Computed values

compound, space group, theory, calculated E_gap [eV]
tetragonal Al4BiSb3 (aluminum bismuth antimonide), I4mm, rVV10, 0.00